Simulation summary

Kwant, on bands from HSE06 with spin-orbit coupling gives InGaTeSe [R3m] (donors: 5, acceptors: 5, bias: 0.3) a tunnelling current at a reverse bias of 0.3 V of 5.5 log₁₀ of A/cm², a zero-bias tunnelling resistance-area product R0A of -5.5 log₁₀ of Ω cm² and a J_peak (forward tunnelling) of 4 log₁₀ of A/cm².
Kwant, on bands from HSE06 with spin-orbit coupling gives chalcopyrite In0.5Al0.5As (donors: 5, acceptors: 5, bias: 0.3) a tunnelling current at a reverse bias of 0.3 V of 4.3 log₁₀ of A/cm², a zero-bias tunnelling resistance-area product R0A of -4.2 log₁₀ of Ω cm² and a J_peak (forward tunnelling) of 2.6 log₁₀ of A/cm².
Kwant, on bands from HSE06 with spin-orbit coupling predicts that In2Ga2GeSiAs4 [Imm2] (donors: 10, acceptors: 10, bias: 0.3) has a tunnelling current at a reverse bias of 0.3 V of 6.7 log₁₀ of A/cm², a zero-bias tunnelling resistance-area product R0A of -7 log₁₀ of Ω cm² and a J_peak (forward tunnelling) of 5.9 log₁₀ of A/cm².
Kwant, on bands from HSE06 with spin-orbit coupling predicts that NaAg3Zn2Si2Se8 [P-4] (donors: 10, acceptors: 10, bias: 0.3) has a tunnelling current at a reverse bias of 0.3 V of 2.8 log₁₀ of A/cm², a zero-bias tunnelling resistance-area product R0A of -2.1 log₁₀ of Ω cm² and a J_peak (forward tunnelling) of 0.4 log₁₀ of A/cm².